{"compound": "orthorhombic PtGe2 (101) on tetragonal MgF2 (110)", "method": "r2SCAN+rVV10 with HSE06 band edges", "remark": "this method failed a lab check: a barrier's change between two metals on one substrate", "electron Schottky barrier [eV]": 2.65, "hole Schottky barrier [eV]": 6.98}